Computed values

Rb2AuCuTe2, (100) film, about 8 Å thick (on the ordered crystal's own axes) by GGA-PBEsol → absorptance of the freestanding film at 193 nm 8.059 %